r2SCAN predicts that the 10 non-hydroxyl O atoms (those within 4 Å of the defect) at interstitial H (charge -1; as a hydroxyl; nearest metals Ga at 2.3 Å, Zn at 2.5 Å, Zn at 3.0 Å, In at 3.2 Å and Zn at 3.4 Å) in amorphous In-Ga-Zn-O (In:Ga:Zn = 1:3:2) (remark: not checked against measurements; a learned potential made the glass; metals trap two of the electrons, and in HSE06 such forms are almost never as stable as charge +1; without the cell's charged background, about 0.2 eV higher per unit of positive charge) has a mean initial-state O 1s core-level shift (CLS) in binding energy vs. the same atoms without the defect of 0.00 eV. r2SCAN predicts that the 14 non-hydroxyl O atoms (those within 4 Å of the defect) at interstitial H (charge +1; as a hydroxyl; nearest metals Ga at 2.4 Å, In at 2.6 Å, Ga at 2.7 Å, In at 2.7 Å and Ga at 2.8 Å) in amorphous In-Ga oxide (In:Ga = 2:1) (remark: not checked against measurements; a learned potential made the glass; without the cell's charged background, about 0.2 eV higher per unit of positive charge) has a mean initial-state O 1s core-level shift (CLS) in binding energy vs. the same atoms without the defect of 0.14 eV. r2SCAN gives the 12 non-hydroxyl O atoms (those within 4 Å of the defect) at interstitial H (charge +1; as a hydroxyl; nearest metals Ga at 2.7 Å, In at 2.7 Å, In at 2.8 Å, In at 2.9 Å and In at 3.0 Å) in amorphous In-Ga-Zn oxide (In:Ga:Zn = 4:1:1) (remark: not checked against measurements; a learned potential made the glass; includes a lasting rearrangement of the glass; without the cell's charged background, about 0.2 eV higher per unit of positive charge) a mean initial-state O 1s core-level shift (CLS) in binding energy vs. the same atoms without the defect of 0.13 eV. r2SCAN gives the 13 O atoms (those within 4 Å of the defect) at an O vacancy (charge 0; the missing O was bonded to 2 In and 1 Ga; nearest metals In at 1.6 Å, Ga at 1.7 Å, In at 2.2 Å, In at 3.1 Å and Zn at 3.5 Å) in amorphous In-Ga-Zn-O (In:Ga:Zn = 3:1:1) (remark: not checked against measurements; a learned potential made the glass) a mean initial-state O 1s core-level shift (CLS) in binding energy vs. the same atoms without the defect of 0.02 eV.